r2SCAN gives Nd2NiCuC4 (Pmm2, No. 25) an E_f of -0.22 eV per atom.

vdW-DF3-opt2 gives Ac2BiBr2 (R-3m, No. 166) an E_f of -1.49 eV per atom.

PBE predicts that BaCaPt (I4/mmm) has an E_f of -0.64 eV per atom.

r2SCAN gives La3Cu4Ge4 (Immm, No. 71) an E_f of -0.69 eV per atom.

r²SCAN+D4 gives Mo3S6Br2 (Amm2) an E_f of -0.78 eV per atom.

r2SCAN predicts that KRhGe (Pnma) has an E_f of -0.21 eV per atom.

Experiment gives GeTe (R3m) a formation enthalpy of -33.4 kJ/mol (298 K). r²SCAN+D4 predicts that GeTe (Pnma) has an E_f of -0.02 eV per atom.

r2SCAN gives PaPtZn2 (Fm-3m, No. 225) an E_f of -0.37 eV per atom.

r²SCAN+rVV10 predicts that InO(NO3) (Pcca, No. 54) has an E_f of -0.88 eV per atom.

r2SCAN gives ThRe2Si2C (P4/mmm, No. 123) an E_f of -0.44 eV per atom.

r2SCAN predicts that Cs3NbO4 (P21/m, No. 11) has an E_f of -2.37 eV per atom.

r²SCAN+D4 predicts that CuXeI (P4/nmm, No. 129) has an E_f of -0.14 eV per atom.

PBE gives ScSeS (Immm, No. 71) an E_f of -1.46 eV per atom.

r2SCAN gives cesium hexafluoroantimonate (R-3, No. 148) an E_f of -2.80 eV per atom.

r2SCAN gives RhTaO4 (Cmmm, No. 65) an E_f of -2.14 eV per atom.

r²SCAN+rVV10 gives Hf5Pt4Sb (Pmmn, No. 59) (treated as non-magnetic) an E_f of -1.04 eV per atom.

r2SCAN predicts that Ba3O(CO4) (Pnma, No. 62) has an E_f of -2.53 eV per atom.

r²SCAN+rVV10 predicts that Th2Os (P6/mmm, No. 191) has an E_f of -0.05 eV per atom.

PBE predicts that IrBe (Pm-3m, No. 221) has an E_f of -0.55 eV per atom.

r2SCAN gives TiPdPt2 (P4/nmm) an E_f of -0.79 eV per atom.

r2SCAN predicts that YRhSi (Pnma, No. 62) has an E_f of -1.11 eV per atom.

r2SCAN gives NbSiAs (P4/nmm, No. 129) an E_f of -0.64 eV per atom.

r2SCAN predicts that Sr2SiS4 (P21/m, No. 11) has an E_f of -1.82 eV per atom.

r2SCAN gives TiOs2Ga2 (I4/mmm, No. 139) an E_f of -0.47 eV per atom.